First-principles data

With DFT-r2SCAN, we obtain for diffusion of the interstitial H along the Σ19 (331)[1-10] symmetric tilt grain boundary in diamond-cubic Si (charge -1) (remark: not checked against measurements; no finite-size charge correction) a ΔEm ([1-10]) of 0.24 eV.
Calculations on the reaction ScCp3(g) + SiHCl3(g) + 5/2 H2(g) → ScSi(s) + 3 CpH(g) + 3 HCl(g) with rev-vdW-DF2 (remark: this method missed its lab check, putting depositions too far uphill) yield a ΔE_elec of reaction of 3.79 eV, a Gibbs free energy change at 200 °C for gaseous reactants and products each at 1 bar of 2.57 eV, a Gibbs free energy change at 300 °C for gaseous reactants and products each at 1 bar of 2.29 eV and a Gibbs free energy change at 400 °C for gaseous reactants and products each at 1 bar of 2.03 eV.
With DFT-r2SCAN, we obtain for a pair of substitutional arsenic atoms on the Si sublattice of nickel monosilicide (NiSi) (#62) (MnP type structure, 96-site supercell, 3.77 Å apart, on lattice sites 3.80 Å apart, sharing 2 host neighbours) a change in total relaxation volume on association of the two defects of 0.1 Å^3, a greatest distance moved by a host atom of 0.08 angstrom, a Bader charge on As of -0.13 e, a d_min(As-Ni) of 2.30 angstrom and an off-center displacement of As of 0.02 angstrom.
With LAK on r2SCAN geometries, we obtain for a Zn atom (bonded to 5 O; 3.48 Å from the defect) at an O vacancy with one H 2.5 Å away (charge -1; as H on metal; the missing O was bonded to 1 In and 3 Zn; the metals nearest to the vacant site are Zn at 1.5 Å, Zn at 1.7 Å, In at 2.1 Å, Zn at 2.1 Å and Zn at 3.1 Å) in a-In-Zn-O (cation ratio In:Zn = 1:3) (remark: such values missed their lab check; a learned potential made the glass; it may ionize in a larger cell; metals trap two of the electrons, and in HSE06 such forms are almost never as stable as charge +1; the sign means little, as η is near 1) a ⁶⁷Zn quadrupolar coupling constant C_Q of 14.3 MHz.
Calculations on an aluminum–silicon defect pair (AlHf–SiHf) in hafnium oxide (HfO2) (#29) (charge 0, spin 1/2, about C1 symmetry, nucleus: Hf with 7 O at 2.05 to 2.41 Å, 2.41 Å from the atom with the most spin) with PBEsol on HSE06 geometries (remark: a lower, rearranged state exists; the electron may be partly the host's own; the isotropic part lacks core polarization) yield a ¹⁷⁷Hf Fermi contact hyperfine interaction of -8.34 MHz and a dipolar ¹⁷⁷Hf hyperfine coupling constant T (A∥ = a_iso + 2T) of -0.40 MHz.
With r2SCAN on r2SCAN+rVV10 geometries, we obtain for a C atom (in a molecule with no bond to the surface; bonded to 3 H and Si; C-Si 1.86 Å; one of 3 alike) of intact adsorbed SiMe4 on clean amorphous InGaZnO4 (coverage 0.86 per nm²) (remark: one small patch, and a learned potential made the glass) a Bader effective charge of carbon in the ground state of -0.75 e, a Bader charge of C with the core hole (hole charge included) of -1.38 e, a number of electrons gained by the adsorbate on core-hole formation from Bader analysis, which overestimates the charge transfer of 0.09 and a difference between the highest and lowest initial-state C 1s shifts of like atoms of 0.14 eV.
Calculations on a single Pt adatom on Al(111) under 3% of biaxial compression with r2SCAN+rVV10 yield an energy change when the adatom swaps with a surface atom of -0.949 eV.
With DFT-PBEsol, we obtain for the band of the scissor of CH2 bonded to C and N (mixed with the antisymmetric deformation of CH3 bonded to C; 2 modes per cell) at the reacting site after the step O-SiMe3* + SiH2(NEt2)2 → O-SiH2(NEt2)* + SiMe3(NEt2) (earlier: SiMe3(NMe2) binds at O-H and loses NMe2 as HNMe2) on α-cristobalite SiO2(101) with 4.9 single silanols per nm² (1.6 nm² cell) (remark: not checked against measurements; the product may have lower forms; rough, from few k-points) a total in-plane IR intensity per cell (both components added) of 4.0 km/mol.